DFT results

PBEsol on HSE06 geometries gives Os at the Zn position (OsZn) in wurtzite ZnO (charge +1, spin 3/2, about Cs symmetry, nucleus: Zn with 4 O at 1.92 to 2.07 Å, 2.96 Å from the atom with the most spin, mean of 2 alike) (remark: the ground state is unsure; the isotropic part lacks core polarization) an isotropic hyperfine coupling constant of ⁶⁷Zn of 5.52 MHz and a Zn-67 anisotropic HFCC A_dip (A∥ = A_iso + 2A_dip) of 0.20 MHz.
PBEsol on HSE06 geometries gives a vacancy–Nb defect pair (VO–NbHf) in monoclinic HfO2 (space group P2_1/c) (charge -1, spin 1, on the O site with 4 Hf at a mean 2.20 Å, about C1 symmetry, nucleus: Hf with 7 O at 2.04 to 2.28 Å, 3.32 Å from the atom with the most spin) (remark: hardly checked against measurements for such a metal; the isotropic part lacks core polarization) an A_iso(¹⁷⁷Hf) of 6.07 MHz and a ¹⁷⁷Hf anisotropic hyperfine parameter b (A∥ = a + 2b) of -0.25 MHz.
DD-PBE0 on HSE06 geometries gives Ag on Ga's site in wurtzite GaN (space group P63mc) (charge +1, spin 3/2, about C3v symmetry, nucleus: Ga with 4 N at 1.94 to 1.95 Å, 6.1 Å from the atom with the most spin, mean of 6 alike) a ⁶⁹Ga quadrupole coupling constant of 1.42 MHz and a local spin population from Voronoi analysis of 0.001 electrons.
DFT-HSE06 predicts that Tc at the In position (TcIn) in zinc-blende InP (in its lowest form at each charge) has a (+2/+1) charge transition level above the VBM at +1.5% hydrostatic volume change of 0.054 eV and a (+2/+1) charge transition level above the VBM at +1% strain under uniaxial stress along [110] of 0.000 eV.
PBEsol ΔSCF on r2SCAN+rVV10 geometries gives a surface C atom (bonded to 3 H, and to Br of the adsorbate; 0.4 Å above the adsorbate-free surface's top heavy atom) beside reacted HBr (split into CH3Br (with CH3 from the slab, with no bond to the surface) and H (on O)) on low-cristobalite SiO2(101) covered with OCH3 at an areal density of 4.9 nm⁻² (coverage 0.61 per nm²) (remark: its lab check passed, but had no case like this; other products may be lower) a C 1s core-level binding energy (CLBE, from the surface's pre-adsorption vacuum level, aligned to one measured peak) of 290.81 eV.
HISS predicts that La at the Zr position (LaZr) in m-ZrO2 (net spin 2 μB at charge +1 and 1 μB at charge 0) (remark: the same atoms are lower as another defect; the host also self-traps holes; such values missed their lab check) has a vertical optical transition energy for hole ionization at q = +1 of 2.22 eV.
r2SCAN+rVV10 predicts that the band of the Si-B stretch of BH bonded to B and Si (mixed with the motion of the slab's own bonds; one mode per cell) at the reacting site after the step Si-H* + B2H6 → Si-B2H5* + H2 on H-terminated Si(100)-(2×1) (one H per dimer atom) (1.2 nm² cell) (remark: not checked against measurements; the product may have lower forms) has an IR intensity per cell with the field normal to the surface of 1.7 km/mol.
LAK on r2SCAN geometries predicts that an H atom (of a hydroxyl; nearest O at 0.981 and 2.02 Å; its O has Ga at 1.94 Å (which has 3 O), Zn at 2.10 Å (4 O), Zn at 2.12 Å (4 O)) at interstitial H (charge -1; as a hydroxyl; nearest metals Zn at 2.4 Å, Zn at 2.5 Å, Ga at 2.6 Å, Zn at 2.7 Å and Ga at 3.2 Å) in amorphous ternary oxide containing gallium and zinc in a mole ratio of 1 to 2 (remark: such values missed their lab check, which had only other elements; a learned potential made the glass; the structure isn't a minimum in HSE06; metals trap two of the electrons, and in HSE06 such forms are almost never as stable as charge +1; includes a lasting rearrangement of the glass) has a NQCC C_Q for ²H of 0.249 MHz and an electric field gradient asymmetry parameter of 0.02.
DFT-r2SCAN gives a Si–Al defect pair (SiN–AlSi) in β-Si3N4 (in its lowest form at each charge) (remark: the pair may not be bound; not checked against measurements) a (0/+2) transition level above the valence band of 1.21 eV, a rate of change with pressure of E_T − E_V for the (+2/0) level of 30 meV/GPa and a shift per unit pressure of the (+2/0) trap depth measured from the conduction band edge, E_C − E_T of -15 meV/GPa.
rev-vdW-DF2 gives CH3CO adsorbate on delta-Ni2Si(100) indexed with b < a < c, Ni termination, precovered with Si at 15.3 nm⁻² (1.05 nm² cell) (remark: this method missed its lab check on clean surfaces; the surface itself rearranges) an E_f [CH4(g)/H2O(g)/H2(g) reference] of 1.24 eV and a weakening of adsorption relative to the clean surface (positive if weaker) of -0.40 eV.
r2SCAN ΔSCF gives a vacancy–In defect pair (VO–InSn) in alpha-SnO (space group P4/nmm) (charge +1, atom: Sn with 3 O at 2.14 to 2.17 Å, 2.3 Å from the defect) (remark: such values missed their lab check, which had only other elements) a Sn 3d core-level shift relative to the perfect crystal of 0.13 eV, a Sn 3d BE shift due to initial-state effects, relative to the perfect lattice of 0.33 eV and a ΔE_B(Sn 3d) due to final-state effects (vs. the pristine host) of -0.20 eV.
DFT-r2SCAN predicts that a Si–F defect pair (SiY–FO) in C-type Y2O3 (in its lowest form at each charge) (remark: not checked against measurements) has a V_rel (q = 0) of -2.3 Å3, a min. slope of formation energy vs. (001) biaxial tensile strain across orientational variants of the defect, charge 0 of 2 meV/%, a largest (most positive or least negative) strain derivative of the formation energy among defect orientations, (001) biaxial tension, q = 0 of 44 meV/%, a strain derivative of the defect formation energy for uniaxial stress along [110] (tensile strain positive), charge state 0, minimum over defect orientations of -61 meV/% and a strain derivative of the defect formation energy for uniaxial stress along [110] (tensile strain positive), charge state 0, maximum over defect orientations of 96 meV/%.
DD-PBE0 on HSE06 geometries gives Co at the Hf position (CoHf) in HfZrO4 (space group Pc) (polar orthorhombic phase, Hf and Zr in alternate (001) planes, charge -1, spin 2, about C1 symmetry, nucleus: Hf with 7 O at 2.02 to 2.31 Å, 3.7 Å from the atom with the most spin) (remark: hardly checked against measurements for such a metal; the isotropic part lacks core polarization) an A_iso(¹⁷⁷Hf) of 2.25 MHz and a ¹⁷⁷Hf anisotropic hyperfine parameter b (A∥ = a + 2b) of 0.43 MHz.
DFT-r2SCAN gives an O atom (bonded to 1 Ga and 3 Zn at 1.88 to 2.05 Å) in In-Ga-Zn oxide (amorphous, 1:1:4 metal atomic ratio) (defect-free, quenched sample 6) (remark: such values missed their lab check; a learned potential made the glass) an oxygen-17 quadrupolar coupling C_Q of 2.72 MHz and an electric field gradient asymmetry parameter of 0.85.
HSE06 ΔSCF on r2SCAN+rVV10 geometries gives a C atom (bonded to H, N and C; C-N 1.34 Å, C-C 1.41 Å) of intact adsorbed pyrrole on bare Ge(100) slab with p(2×2) dimer buckling (coverage 0.78 per nm²) (remark: not checked against measurements; less sure, as electrons probably drifted into a level that the hole pulls down) a core-level C 1s binding-energy shift (relative to C bonded to H, N and C in gaseous pyrrole) of -0.37 eV.
PBEsol on HSE06 geometries predicts that S on Si's site in 4H-SiC (space group P63mc) (4H polytype, charge -1, spin 1/2, on the quasi-cubic site of Si, about Cs symmetry, nucleus: Si with 4 C at 1.88 to 1.89 Å, 3.47 Å from the atom with the most spin, mean of 2 alike) (remark: rough, as it's sensitive to the k-mesh; the isotropic part lacks core polarization) has a ²⁹Si Fermi contact term of -13.9 MHz and an anisotropic HF interaction constant b for ²⁹Si (defined by A∥ = a + 2b) of -0.16 MHz.